Q: What does r²SCAN+rVV10 give for SiMe3(NHSiMe3) adsorbed on α-cristobalite SiO2(101) with 4.9 F per nm² (coverage 0.61 per nm², intact)?
A: The shortest nonbonded distance from adsorbate H to surface F is 2.39 Å.